Simulation summary

monoclinic Hf2ZrMoSe8 (space group C2/m) by r2SCAN+rVV10 (remark: not the ground state) => average volume per atom 24 A^3/atom
Zr4Ti4Si3Ge (space group I4mm) by HISS => average volume per atom 18 A^3/atom